amorphous Si3N4 terminated with 4.3 F and 4.3 NH per nm², intact adsorbed WF6, adsorbed at a surface density of 0.86 × 10¹⁴ per cm²; r²SCAN on r²SCAN+rVV10 geometries (remark: one small patch, and a learned potential made the glass; the surface is metastable, as it has a lower form; at best metastable, as a reacted form is lower); ΔE_vac relative to the adsorbate-free surface 1.10 eV
hydroxylated rutile SnO2(110) slab, 4.7 terminal OH and 4.7 μ-OH per nm², adsorbed product of the step O-H* + O-GaEt2* → (O)2GaEt* + C2H6 (earlier: GaEt3 binds at O-H and loses Et as C2H6), adsorbed at a surface density of 0.78 × 10¹⁴ per cm²; r²SCAN on r²SCAN+rVV10 geometries (remark: the product may have lower forms); ΔE_vac relative to the adsorbate-free surface -0.27 eV
(-111) face of monoclinic-phase HfO2 hydroxylated to 2.3 terminal and 2.3 bridging OH nm⁻² with 2.3 coadsorbed H2O nm⁻², intact adsorbed Hf(NEtMe)4, adsorbed at a surface density of 0.76 × 10¹⁴ per cm²; r²SCAN on r²SCAN+rVV10 geometries (remark: at best metastable, as a reacted form is lower; a bond of the surface opens); ΔE_vac relative to the adsorbate-free surface -0.24 eV
α-quartz SiO2(0001) with a geminal silanol surface concentration of 9.7 × 10¹⁴ cm⁻², adsorbed product of the step O-H* + SiH3(NiPr2) → O-SiH3* + HNiPr2, adsorbed at a surface density of 0.70 × 10¹⁴ per cm²; r²SCAN on r²SCAN+rVV10 geometries (remark: the product may have lower forms); ΔE_vac relative to the adsorbate-free surface -0.13 eV
a-Al2O3 functionalized with OH at 7.2 groups/nm², intact adsorbed 2,2,6,6-tetramethyl-3,5-heptanedione (enol), adsorbed at a surface density of 0.45 × 10¹⁴ per cm²; r²SCAN on r²SCAN+rVV10 geometries (remark: one small patch, and a learned potential made the glass; the surface is metastable, as it has a lower form); ΔE_vac relative to the adsorbate-free surface -0.58 eV
a-Ta2O5 functionalized with OH at 4.7 groups/nm², intact adsorbed MeOH, adsorbed at a surface density of 0.79 × 10¹⁴ per cm²; r²SCAN on r²SCAN+rVV10 geometries (remark: one small patch, and a learned potential made the glass; the surface is metastable, as it has a lower form); ΔE_vac relative to the adsorbate-free surface -0.14 eV
pristine GaAs(110), intact adsorbed Zr(NMe2)4, adsorbed at a surface density of 0.74 × 10¹⁴ per cm²; r²SCAN on r²SCAN+rVV10 geometries; ΔE_vac relative to the adsorbate-free surface -1.34 eV
hydroxyl-covered monoclinic ZrO2(-111) with a bridging OH density of 4.5 × 10¹⁴ cm⁻², intact adsorbed Ta(NMe2)5, adsorbed at a surface density of 0.75 × 10¹⁴ per cm²; r²SCAN on r²SCAN+rVV10 geometries (remark: at best metastable, as a reacted form is lower; a bond of the surface opens); ΔE_vac relative to the adsorbate-free surface 0.20 eV